* NiAs-type TiS, (11-20)-oriented surface, film thickness 14.4 Å: optB86b-vdW (remark: doubtful: it includes the strain energy of another functional's geometry) surface energy σ 1.55 J/m2
* B7N4P3 (space group Imm2), Si substituting for B (site 5 of 7), 7.14% Si: r2SCAN unit-cell parameter a 2.873 Å, length of lattice vector b 2.869 Å, cell length c 28.97 Å, mean dopant–neighbour distance over the 4 closest atoms 2.077 Å, per-atom volume change ΔV/V_0 4.008 %
* Nb12Ga6BC5 (space group P-31m): revTPSS DOS within ~0.4 eV of E_F 0.395 states/eV per atom
* ordered SnGe1.5Si0.5N4 (space group R3m), neutral Sn monovacancy (V_Sn) (6-fold site), periodic cell with 28 atoms: SCAN+rVV10 total spin magnetic moment of the cell 4.001 μB, largest on-site spin moment 0.485 μB
* LaRu2B2 (space group Fddd), (010)-oriented surface, film thickness 4.5 Å: HSE06 vacuum work function 3.50 eV
* Ni7AgB4 (space group Imma), intermediate pair: HSE06 (remark: doubtful: it includes the strain energy of another functional's geometry) E(pair) − E(isolated defects) -0.222 eV
* Hf2ZrN2 (space group R3m), (11-20)-oriented surface, film thickness 9.6 Å: vdW-DF-cx DOS within ~0.2 eV of E_F 0.653 states/eV per atom
* WPd3 (space group I4/mmm), (100)-oriented surface, film thickness 5.8 Å: WC vacuum work function 4.70 eV
* PdBiSe (space group P213), Pt dopant on a Pd site (Pt_Pd), 1-in-8 replacement: BEEF-vdW DOS within ~0.4 eV of E_F 0.413 states/eV per atom
* Hf5Co2Au (space group I4/mcm): r2SCAN+SOC DOS within ~0.4 eV of E_F 0.858 states/eV per atom
* ordered CdSe0.4Te0.6 (space group Imm2), (100)-oriented surface, film thickness 4.5 Å: r2SCAN surface energy σ 0.25 J/m2
* ordered Mg0.5Zn2.5Hf2 (space group P4/mmm), (110)-oriented surface, film thickness 6.9 Å: PET-MAD-S 1.6 (machine-learned potential) surface energy σ 1.79 J/m2
* AlB2-type ScZn2: PET-OMAD-S (machine-learned potential) softest optical mode frequency at q = 0 (negative if unstable) 116.0 cm⁻¹
* BaGaSnH (space group P3m1), (11-20)-oriented surface, film thickness 11.3 Å: MS-B86bl electron affinity (EA) 3.08 eV
* Tl2SnTe5 (space group Fmmm), As dopant on a Te site (As_Te) (site 2 of 4), 1-in-20 replacement: HSE06 computed E_LUMO − E_HOMO 0.000 eV
* Hf3ZrIn3 (space group P63/m), neutral B interstitial (B_i), 28-site supercell, all Δμ = 0 relative to the elemental phases: r2SCAN formation enthalpy -1.42 eV
* GaVO4 (space group Cmcm), Nb dopant on a vanadium site (Nb_V), 1-in-6 replacement: r2SCAN (remark: doubtful: two programs disagree under PBEsol) substitution energy -0.46 eV
* Ti3Mo4RuN8 (space group Cm), neutral N monovacancy (V_N) (site 3 of 8), periodic cell with 32 atoms: r2SCAN mean radial shift ⟨Δr⟩ of the defect's first neighbours (negative if inward) 0.021 Å, maximum change in position of a host atom 0.112 Å
* Hf3ZrRh2 (space group P4/mmm), neutral Hf vacancy (13-fold site), 24-atom cell, from the pure elements: PBEsol formation enthalpy 2.68 eV
* Zr3PtNiAuZn3 (space group P3): rev-vdW-DF2 DOS within ~0.4 eV of E_F 0.628 states/eV per atom
* MgAu6In (space group P-6m2): PBEsol (remark: doubtful) DOS within ~0.4 eV of E_F 0.327 states/eV per atom
* Ni3Se4O10Cl2 (space group C2/m): AM05+U (remark: not the ground state) largest on-site spin moment 1.776 μB
* AgZnAsO4 (space group I-4): r2SCAN average electron effective mass 0.35 m0
* CsRu2As2 (space group I4/mmm): r2SCAN DOS within ~0.4 eV of E_F 0.698 states/eV per atom, G_Hill 25.69 GPa, modulus of elasticity (Hill average) 64.25 GPa, C11 77.17 GPa, C12 29.26 GPa, C13 31.73 GPa
* Pd3AuCu2Sn8 (space group Pm): PET-MAD-S 1.6 (machine-learned potential) polycrystalline shear wave velocity 1.705 km/s, Debye temperature derived from elastic moduli 206.1 K
* Ti6Pb2O (space group P-3m1), (10-10) surface, 5.1 Å film: PBEsol surface energy σ 1.44 J/m2
* GaAl3BAs5 (space group R3m), Sn dopant on a Ga site (Sn_Ga), 1-in-4 replacement: r2SCAN unit-cell parameter a 3.927 Å, cell length c 48.00 Å, mean dopant–neighbour distance over the 4 closest atoms 2.581 Å, per-atom volume change ΔV/V_0 1.351 %
* Ca3PClI2 (space group P4/mmm): HSE06 K_0 35 GPa
* Rh7Co2 (space group P-31m), neutral Rh monovacancy (V_Rh) (next to 2 Co and 10 Rh), periodic cell with 27 atoms: r2SCAN+rVV10 (remark: not the ground state) DOS within ~0.4 eV of E_F 1.228 states/eV per atom, spin polarization P close to the Fermi level -10.29 %, total spin magnetic moment of the cell 25.28 μB, largest on-site spin moment 2.289 μB
* Fe3Co2Ni3 (space group P4mm), (110)-oriented surface, film thickness 5.2 Å: PBEsol magnetization M 1.74 μB per atom
* PbAtI (space group Cm): r2SCAN+rVV10 K_0 15 GPa
* HfCu2 (space group P6/mmm), (11-20)-oriented surface, film thickness 12.7 Å: PET-OMat-S (machine-learned potential) surface energy σ 1.74 J/m2